First-principles data

compound, case, theory, remark, result
amorphous SiO₂ bearing 4.1 silicon-bound CH₃ groups per square nanometer, "C atom (in C12H28HfO4; bonded to 3 H and C; one of 8 alike) of reacted Hf(OiPr)4 (split into C9H21HfO3 (on O) and C3H7O (on Si)), 0.34 nm⁻² coverage", PBEsol ΔSCF on r2SCAN+rVV10 geometries, "its lab check passed, but had no case like this; one small patch, and a learned potential made the glass; other products may be lower", "C 1s BE (vs. E_vac of the adsorbate-free surface, one-point calibration to experiment) 289.93 eV"
"hydroxylated anatase TiO2(001), with 4.7 terminal OH per nm²", "C atom (bonded to H, N and C; one of 2 alike) of intact adsorbed pyridine, coverage 0.78 per nm²", PBEsol ΔSCF on r2SCAN+rVV10 geometries, the real surface's full reconstruction is left out, "C 1s BE (vs. E_vac of the adsorbate-free surface, one-point calibration to experiment) 291.21 eV"
bare Al(111), "C atom (in C6H7; bonded to 3 H and C) of reacted Pt(MeCp)Me3 (split into C3H9Pt (on Al) and C6H7 (on Al)), coverage 0.91 per nm²", r2SCAN ΔSCF on r2SCAN+rVV10 geometries, "its lab check passed, but had no case like this; other products may be lower; the hole is probably overscreened in this small cell; a charge-transfer final state, so the main line may lie higher", BE(C 1s) relative to the Fermi edge with single-line experimental calibration 285.60 eV
bare β-Si3N4(10-10), "C atom (bonded to 3 H and N; one of 2 alike) of intact adsorbed HNMe2, coverage 0.76 per nm²", HSE06 ΔSCF on r2SCAN+rVV10 geometries, "its lab check passed, but had no case like this; a bond of the surface opens", "C 1s BE (vs. E_vac of the adsorbate-free surface, one-point calibration to experiment) 292.79 eV"